r²SCAN gives the (110) surface of Nb2Ti3C5 (space group C2/m) (8.7 Å film) an average nearest-neighbor distance of 2.040 Å, a geometric slab thickness excluding atomic radii of 7.904 Å and a shortest interatomic distance of 1.921 Å. PBEsol predicts that the neutral Y vacancy ($\mathrm{V_{Y}}$) in tetragonal YZrN$_{2}$ (space group P4/mmm, tetragonal) (32-atom supercell, elemental reference states) has a formation enthalpy of 4.96 eV. PBEsol gives orthorhombic Cd$_{2}$SSe(010) (space group Pmmn, orthorhombic) (11.0-Å-thick slab) a theoretical band-gap energy of 0.00 eV. PBEsol gives Ni-site Mn ($\mathrm{Mn_{Ni}}$) in orthorhombic Ti$_{4}$NiC$_{2}$ (space group Cmcm, orthorhombic) (1 of 6 replaced) a DOS near E$_{F}$ (about ±0.4 eV) of 0.600 states/eV per atom. r²SCAN+SOC predicts that Al-site Sn ($\mathrm{Sn_{Al}}$) (site 3 of 3) in tetragonal NbIr$_{4}$Al$_{5}$ (space group P4/mmm, tetragonal) (1 of 20 replaced) (remark: doubtful: it includes the strain energy of another functional's geometry) has a substitution energy E$_{sub}$ of 3.29 eV. r²SCAN predicts that Pt6AuIn (space group P4/mmm) has a DOS near E$_{F}$ (about ±0.4 eV) of 0.814 states/eV per atom. PBEsol gives orthorhombic MnFePtNi$_{9}$ (space group Amm2, orthorhombic) a V/N of 11.1 Å³ per atom. r²SCAN gives a neutral Zn-on-Zr antisite ($\mathrm{Zn_{Zr}}$) in cubic ZrMoZn$_{4}$ (space group F$\bar{4}$3m, cubic) (24-atom simulation cell) a DOS near E$_{F}$ (about ±0.4 eV) of 0.650 states/eV per atom.